Calculations on ordered Sn0.5Ge0.5N in Ima2 ([001]–[100] shear strain: +3.6%) with DFT (PBEsol) yield a hole mass (harmonic mean over directions) of 0.582 m_e, an energy relative to the unstrained cell of 2.712 meV/atom and a shear stress of 1.754 GPa.

Calculations on ordered Na0.5Li0.5H in P4/mmm ((001)-plane biaxial strain: +1%) with DFT (PBEsol) yield a hole mass (harmonic mean over directions) of 0.668 m_e, an energy relative to the unstrained cell of 0.163 meV/atom and a mean in-plane stress, positive in tension of 0.701 GPa.